formula, space group, theory, remark, E_form [eV/atom]
silver tetraiodocadmate, "I-42m, no. 121", LDA+SOC, -, -0.60
Hf2SnSTe5, "Cm, no. 8", r²SCAN+D3(BJ), -, -0.78
MnP2, P6/mmm, GGA-PBEsol, not the ground state, 0.37
Ba2ZrTiN4, P4mm, HSE06, -, -1.38
Ag2B2Te2SSe, C2, PET-OMat-S (machine-learned potential), -, 0.02
CsNaTe, "P-6m2, no. 187", vdW-DF-cx, -, -1.10
Cu2HgSiSSe3, "Cm, no. 8", LDA, doubtful: it includes the strain energy of another functional's geometry, -0.32
Ga3AlAsP3, "Pmm2, no. 25", r²SCAN, -, -0.55